DFT results

r2SCAN+rVV10 with HSE06 band edges run on Hf2TiS6 in C2/m, interstitial Hf, in the growth that favours it most (remark: further charges may be stable) finished: formation energy in the +4 charge state with the Fermi level at the valence band maximum = -4.97 eV, formation energy in the +3 charge state with the Fermi level at the valence band maximum = -3.75 eV, formation energy in the +2 charge state with the Fermi level at the valence band maximum = -2.48 eV, formation energy in the +1 charge state with the Fermi level at the valence band maximum = -1.19 eV, formation energy in the 0 charge state with the Fermi level at the valence band maximum = 0.11 eV